compound	case	theory	remark	result
gaseous ScCp	name: (cyclopentadienyl)scandium	ωB97M-V//ωB97X-D3(BJ)	not checked against measurements	IE_v 5.38 eV; AIE 5.33 eV; VEA 0.59 eV; electron affinity E(optimized neutral) − E(optimized anion) 0.66 eV; anion vertical electron detachment energy (VEDE) 0.67 eV
gaseous XeF	name: xenon monofluoride	ωB97M-V//ωB97X-D3(BJ)	not checked against measurements; spin-contaminated	IE_v 11.80 eV
gaseous InMe2(OSiMe3)	name: dimethyl(trimethylsiloxo)indium	PBE0-D3(BJ)//ωB97X-D3(BJ)	not checked against measurements	IE_v 8.81 eV; AIE 8.35 eV; electron affinity E(optimized neutral) − E(optimized anion) 0.69 eV; anion vertical electron detachment energy (VEDE) 1.61 eV
gaseous CaCl2	name: calcium dichloride	PBE0-D3(BJ)//ωB97X-D3(BJ)	not checked against measurements	IE_v 10.28 eV; AIE 9.53 eV; VEA 0.88 eV; electron affinity E(optimized neutral) − E(optimized anion) 1.12 eV; anion vertical electron detachment energy (VEDE) 1.36 eV
gaseous Sn(hmds)2	name: bis(bis(trimethylsilyl)amido)tin	r²SCAN-D4//ωB97X-D3(BJ)	not checked against measurements	IE_v 7.29 eV; AIE 7.01 eV; VEA 0.71 eV; electron affinity E(optimized neutral) − E(optimized anion) 1.25 eV; anion vertical electron detachment energy (VEDE) 1.52 eV
gaseous GeMe3(SiMe3)	name: trimethyl(trimethylsilyl)germane	PBE0-D3(BJ)//ωB97X-D3(BJ)	not checked against measurements	IE_v 8.39 eV; AIE 7.57 eV
gaseous HfH	name: hafnium monohydride	ωB97M-V//ωB97X-D3(BJ)	not checked against measurements; includes a large, rough spin-orbit shift; spin-contaminated	IE_v 6.85 eV; AIE 6.77 eV
gaseous BH3(OMe2)	name: (dimethyl ether)trihydridoboron	CCSD(T)//ωB97X-D3(BJ)	not checked against measurements	IE_v 10.64 eV; AIE 9.03 eV